Simulation summary

Calculations on gaseous Sb(CF3)Cl2⁺ (doublet, cation of: dichloro(trifluoromethyl)antimony) with ωB97X-D3(BJ) yield a zero-point energy E_ZP of 0.442 eV, a lowest harmonic vibrational wavenumber of 20 1/cm and a highest harmonic vibrational frequency of 1378 1/cm.
Calculations on gaseous Cu(OH)⁻ (doublet, anion of: hydroxocopper) with ωB97X-D3(BJ) yield a zero-point energy E_ZP of 0.307 eV.
Calculations on gaseous BCl(NH3)⁺ (doublet, cation of: amminechloroboron) with ωB97X-D3(BJ) yield a zero-point energy E_ZP of 1.183 eV, a lowest harmonic vibrational wavenumber of 39 1/cm and a highest harmonic vibrational frequency of 3472 1/cm.
Calculations on gaseous CF3OCF3 (name: bis(trifluoromethyl) ether) with ωB97X-D3(BJ) yield a zero-point energy E_ZP of 0.937 eV.
With ωB97X-D3(BJ), we obtain for gaseous AlCl⁻ (doublet, anion of: aluminium monochloride) (remark: more diffuse functions might bind the anion more) a zero-point energy E_ZP of 0.022 eV and an ω_harm of 350 1/cm.
Calculations on gaseous InCl2(NEt2)⁻ (doublet, anion of: dichloro(diethylamido)indium) with ωB97X-D3(BJ) yield a zero-point energy E_ZP of 3.806 eV.
With ωB97X-D3(BJ), we obtain for gaseous ZrMe2 (name: dimethylzirconium) (remark: a ground state's spin is unsure) a zero-point energy E_ZP of 1.814 eV.
With ωB97X-D3(BJ), we obtain for gaseous InHFCl⁺ (doublet, cation of: chlorofluorohydridoindium) a zero-point energy E_ZP of 0.242 eV.
With ωB97X-D3(BJ), we obtain for gaseous CoCp(CO)(PH3)⁺ (doublet, cation of: carbonyl(cyclopentadienyl)(phosphine)cobalt) a zero-point energy E_ZP of 3.339 eV.
With ωB97X-D3(BJ), we obtain for gaseous GeH3(OSiMe3)⁺ (doublet, cation of: (trimethylsiloxy)germane) a zero-point energy E_ZP of 3.738 eV.
Calculations on gaseous In(OiPr) (name: isopropoxoindium) with ωB97X-D3(BJ) yield a zero-point energy E_ZP of 2.652 eV.
Calculations on gaseous HfCl3(O2CH)⁻ (doublet, anion of: trichloro(formato)hafnium) with ωB97X-D3(BJ) yield a zero-point energy E_ZP of 0.725 eV, a lowest harmonic vibrational wavenumber of 28 1/cm and a highest harmonic vibrational frequency of 3021 1/cm.
With ωB97X-D3(BJ), we obtain for gaseous FeBr(CO)4 (name: bromotetracarbonyliron) a zero-point energy E_ZP of 0.939 eV.
With ωB97X-D3(BJ), we obtain for gaseous Fe(CO)3(PH3)⁻ (doublet, anion of: tricarbonyl(phosphine)iron) a zero-point energy E_ZP of 1.413 eV.
Calculations on gaseous MoCp2(OH)2⁻ (quartet, rearranged, anion of: bis(cyclopentadienyl)dihydroxomolybdenum) with ωB97X-D3(BJ) (remark: a ground state's spin is unsure) yield a zero-point energy E_ZP of 5.232 eV.
Calculations on gaseous TaHCl (name: chlorohydridotantalum) with ωB97X-D3(BJ) (remark: a ground state's spin is unsure) yield a zero-point energy E_ZP of 0.157 eV.